cubic Cd₈Ag₅ in I4̄3m by DFT-r2SCAN => net magnetic moment 0.00 μB/atom
tetragonal In₂MgCu₂S₅ in I4̄2d by r2SCAN+rVV10 => net magnetic moment 0.00 μB/atom